## Ti4TaV3C4 (R3m), Zr substituting for Ti (site 2 of 2), 1 in 8
PBEsol+DMFT results
highest long-lived on-site d-electron moment in the paramagnetic (PM) phase: 0.225 μB
maximum short-time (τ = 0) d-shell moment: 1.809 μB

## CsCl-type CaHg (Pm-3m), Ga substituting for Hg, 1 in 16
r²SCAN results
lattice parameter a: 3.755 Å
doped-site bond distance d_avg, averaged over the 8 nearest neighbours: 3.221 Å
lattice volume change on a per-atom basis: -0.427 %

## ordered Mg0.5Zn0.5La(110) surface (P4/mmm, #123), 5.3 Å film
r²SCAN results
theoretical energy band gap: 0.00 eV

## Zr6N5O (C2/m)
r²SCAN results
heat of formation: -2.11 eV per atom

## GaCoRhNb (F-43m, #216)
PBEsol+DMFT results
highest long-lived on-site d-electron moment in the paramagnetic (PM) phase: 1.212 μB
maximum short-time (τ = 0) d-shell moment: 1.689 μB

## Ni3Pd3Co2 (Cm, #8), neutral Pd-site vacancy (next to 2 Co, 6 Ni and 4 Pd), 24-atom cell
SOGGA results
DOS near EF (about ±0.4 eV): 1.313 states/eV per atom
spin polarization around the Fermi energy: -65.41 %
total spin magnetic moment of the cell: 19.73 μB
max. atomic spin moment ms: 1.904 μB

## InSeF (C2/m, #12)
LDA results
remark: without LO-TO splitting
highest optical phonon frequency at Γ: 369 cm⁻¹

## Mg4GaSn5 (P4/mmm), (101) surface, 9.9 Å film
r²SCAN results
surface energy: 0.52 J/m2

## IrBaGe3 (I4mm, #107), As atom occupying a Ge lattice site (4-fold site), 1 in 15
r²SCAN+rVV10 results
energy of substitution: -0.35 eV

## ε-FeSi (P213), Sn substituting for Fe, 1 in 16
HLE17 results
remark: doubtful
total spin magnetic moment of the cell: 12 μB
max. atomic spin moment ms: 1.713 μB

## Sn3MoHfSe10 (Cm, #8), two-dimensional structure, 1 layer
rVV10 results
remark: doubtful
EA: 5.52 eV

## ordered Zr0.375Ti0.625N (R-3m, #166), Bi atom occupying a Zr lattice site (site 1 of 2), 16.7% Bi
r²SCAN+SOC results
DOS near EF (about ±0.4 eV): 0.365 states/eV per atom

## TaW3 (Immm), (010) surface, 6.7 Å film
optB86b-vdW results
work function: 4.99 eV

## PuBr3 (Cmcm, #63)
LDA (VWN) results
max. atomic spin moment ms: 4.925 μB

## Al2Ga2InYN6 (C2, #5)
LDA results
theoretical energy band gap: 1.57 eV

## hcp Al (P63/mmc), (10-11) surface, 15.3 Å film
PBEsol results
surface energy: 0.98 J/m2
lab value: Al (Fm-3m): mean surface energy 1.14 J/m² (in ultra high vacuum or helium)

## Ga5IrU (P4/mmm, #123), Si atom occupying a Ga lattice site (12-fold site), 1 in 20
PBEsol+SOC results
remark: doubtful: it includes the strain energy of another functional's geometry
energy of substitution: -0.03 eV

## Sn2NiY6 (P-62m, #189), Ge atom occupying a Sn lattice site, 1 in 6
PBEsol results
DOS near EF (about ±0.4 eV): 1.268 states/eV per atom

## Al3NiSc3Si2(10-10) surface (P-62m, #189), 5.7 Å film
HISS results
work function: 3.79 eV

## Hf4CuGaC2 (P-6m2)
optB88-vdW results
DOS near EF (about ±0.4 eV): 0.486 states/eV per atom

## PdPt(11-20) surface (P-6m2, #187), 9.5 Å film
HSE06 results
work function: 5.22 eV

## ZnSrBa2 (P4/mmm, #123), neutral Sr on the Ba site, 32-atom cell, from the pure elements
PET-OMat-S (machine-learned potential) results
formation energy E_f: 0.03 eV

## WCr2, (10-10) film, about 8 Å thick, with Mo for the outermost Cr
PBEsol results
DOS near EF (about ±0.2 eV): 1.206 states/eV per atom

## Bi2Fe4O9 (Pbam), N substituting for O (site 3 of 4), 1 in 18
r²SCAN results
remark: not the ground state
lattice parameter a: 8.069 Å
unit-cell edge length b: 8.448 Å
lattice parameter c: 5.958 Å
doped-site bond distance d_avg, averaged over the 3 nearest neighbours: 1.864 Å
lattice volume change on a per-atom basis: -1.333 %